Ge3Si6C [Cm], -3% uniaxial strain along [001] by r²SCAN+rVV10 -> atomic volume 18.3 Å3/atom